{"formula": "HgZnS2", "sg": "Pmn21", "xc": "r2SCAN", "ΔEf [eV/atom]": -0.6}
{"formula": "CuBiSe2", "sg": "R3m", "xc": "PBEsol", "remark": "without LO-TO splitting", "highest optical phonon frequency at Γ [cm⁻¹]": 213}